Simulation summary

When a (010)-oriented surface of Al4PAs3 (Cm) (t_film = 6.0 Å) is calculated with DFT (PBEsol), the ionization energy is 5.53 eV.
When alpha-cesium hydrogen difluoride (I4/mcm) is calculated with RPBE, the formation energy is -2.39 eV/atom. Experimentally, it has a formation enthalpy of -904.2 kJ/mol (298 K).